With SevenNet-l3i5 (machine-learned potential), we obtain for SrLaFe2O6 [Fm-3m] (remark: doubtful: the cell and its end members may not have kept one structure) an energy of mixing from SrFeO3 and LaFeO3 in the Pm-3m structure of -39.56 meV/atom.